Calculated properties

[r2SCAN] LaNiZn₃ [Cmcm, No. 63]: 5d-projected electron count per La site in the occupied bands = 2.8, occupied La 5d band centre relative to EF = -2.18 eV, 4f-projected electron count per La site in the occupied bands = 0.2, occupied La 4f band centre relative to EF = -1.45 eV, 3d-projected electron count per Ni site in the occupied bands = 9.0, occupied Ni 3d band centre relative to EF = -1.69 eV
[r2SCAN] In₄LaMgO₈ [R3m, No. 160]: 5d-projected electron count per La site in the occupied bands = 1.2, occupied La 5d band centre relative to EF = -5.52 eV, 4f-projected electron count per La site in the occupied bands = 0.2, occupied La 4f band centre relative to EF = -4.88 eV, 5s-projected electron count per In site in the occupied bands = 0.7, occupied In 5s band centre relative to EF = -7.29 eV
[r2SCAN] B₂Ir₃Zn [Pmma, No. 51]: 5d-projected electron count per Ir site in the occupied bands = 7.9, occupied Ir 5d band centre relative to EF = -3.90 eV, 3d-projected electron count per Zn site in the occupied bands = 10, occupied Zn 3d band centre relative to EF = -7.46 eV, 2p-projected electron count per B site in the occupied bands = 2.5, occupied B 2p band centre relative to EF = -5.58 eV
[r2SCAN] Ag₂AlMgSr [I4̄m2, No. 119]: 4d-projected electron count per Ag site in the occupied bands = 9.8, occupied Ag 4d band centre relative to EF = -5.35 eV, 3p-projected electron count per Al site in the occupied bands = 3.0, occupied Al 3p band centre relative to EF = -2.31 eV